Calculated properties

BaPtSi (space group P213)
functional: HSE06 + spin-orbit coupling
undoped Seebeck coefficient (300 K): 7 μV/K
undoped Seebeck coefficient (600 K): 13 μV/K
undoped Seebeck coefficient (900 K): 16 μV/K

Pb3O2(SO4) (space group P21/m)
functional: r2SCAN and r2SCAN+rVV10
highest polar longitudinal frequency: 1182 cm-1

NaCaSiO3(OH) (space group P21), at 300 K
functional: r2SCAN meta-GGA
lattice thermal conductivity (a): 2.4 W/(m K)
lattice thermal conductivity (b): 3.7 W/(m K)
lattice thermal conductivity (c): 2.5 W/(m K)

Ca2Ge3O8 (space group C2/m), at 600 K
functional: r2SCAN meta-GGA
frequency below which heat is carried (50%): 75 cm-1
frequency below which heat is carried (90%): 265 cm-1